Calculated properties

According to r²SCAN with HSE06 band edges + a polaron self-interaction correction, Cd on Si's site in Si2CN4 (Aea2) (remark: the host's gap may be too narrow) has a transition level ε(2−/1−) measured from the VBM of 2.29 eV and a transition level ε(2−/1−) measured down from the CBM of 3.48 eV.

According to r²SCAN+rVV10, diffusion of the pair of substitutional S and a vacancy on Si sites in bulk C54 TiSi2 (remark: the same calculation in r2SCAN missed its lab check) has a migration activation energy of 0.91 eV.

According to r²SCAN on HSE06 geometries, a Cr-on-Zn substitution (Cr_Zn) in wurtzite ZnO (charge +1, spin 3/2, about Cs symmetry, nucleus: Zn with 4 O at 1.95 to 2.05 Å, 3.21 Å from the atom with the most spin) (remark: the isotropic part lacks core polarization) has a ⁶⁷Zn isotropic hyperfine interaction A_iso of 1.97 MHz and a ⁶⁷Zn dipolar hyperfine coupling T (A∥ = a_iso + 2T) of 0.18 MHz.

At the rev-vdW-DF2 level, a bilayer of GaSe-type Ga2SSe (S-Ga-Ga-Se from the bottom) midway between AbbA BccB and AbbA CaaC stacking (registry given bottom first, anions in caps) (remark: not checked against measurements; sensitive to the choice of valence shells) shows a ΔE vs. AbbA BccB stacking of 15.36 meV per unit cell and a d_int (distance between the layers' facing atomic planes) of 3.290 angstrom.

According to rev-vdW-DF2, the band of the antisymmetric Mo-F stretch of F bonded to Mo (one mode per cell) at the reacting site after the step MoF6 → MoF5* + F* on bare (0001) surface of α-Al₂O₃ (in-plane cell area of 1.4 nm²) (remark: the product may have lower forms) has a d_avg of the bonds involved in the stretching mode of 1.867 angstrom.

According to r2SCAN, an O atom (bonded to 1 Ga and 2 Zn; to 2 Ga and 2 Zn without the defect; 2.20 Å from the defect) at an O vacancy holding two H (charge 0; as two H on metals; the missing O was bonded to 2 Ga and 1 Zn; nearest metals Ga at 1.7 Å, Ga at 1.9 Å, Zn at 2.0 Å, Ga at 3.0 Å and Ga at 3.2 Å) in amorphous Ga-Zn-O with Ga:Zn = 5:1 (remark: such values missed their lab check; a learned potential made the glass) has a ¹⁷O C_Q of 4.36 MHz and an asymmetry parameter η of the electric field gradient tensor of 0.34.

According to r2SCAN, WC (P6̄m2, no. 187) (WC prototype, isotropic in-plane tensile strain in (0001), out-of-plane dimension relaxed) (remark: past the first instability in r2SCAN) has an in-plane normal stress component parallel to [21̄1̄0] at the stress maximum (positive if tensile) of 72.6 GPa, an in-plane normal stress σ ⊥ [21̄1̄0] at σ_max (+ for tension) of 72.6 GPa, a min. W-C distance at max. stress (neighbors defined at zero strain) of 2.4 angstrom and a max. W-C interatomic distance at max. stress (zero-strain neighbor list) of 2.40 angstrom.

At the r²SCAN ΔSCF on r²SCAN+rVV10 geometries level, a Hf atom (bonded to 4 I, and to 2 O of the surface) of intact adsorbed HfI4 on bare monoclinic HfO2(-111) (coverage 0.76 per nm²) (remark: its lab check passed, but had no case like this; less sure for a transition metal in a compound) shows a Hf 4f7/2 chemical shift referenced to the substrate's own Hf 4f7/2 line of 0.31 eV, a Hf 4f7/2 CLS in the initial-state approximation, relative to the substrate peak of 0.73 eV and a relaxation contribution to the Hf 4f7/2 chemical shift with respect to the substrate peak of -0.42 eV.